Calculated properties

With GGA-PBE, we obtain for Ga2AlSbAs2 in I-4m2 a mean electron effective mass of 0.04 electron masses.
Calculations on MgZnO2 in Cm (+3% uniaxial strain along [010]) with GGA-PBE yield a mean electron effective mass of 0.26 electron masses.
Calculations on Cd3Ga2SnO8 in Cm (-1.2% biaxial strain in the (001) plane) with r2SCAN+rVV10 yield a mean electron effective mass of 0.21 electron masses.
With GGA-PBE, we obtain for CsInTi2O6 in I-42m (at 4 GPa) a mean electron effective mass of 0.45 electron masses.